[r2SCAN] Mo [No. 229], ordered substitutional alloy with Sc occupying 1/16 of the Mo sites, neutral Mo15Sc cell of symmetry Pm-3m (remark: good to about 1 Å³): ΔV per Sc atom vs. the undoped host = 2.8 Å^3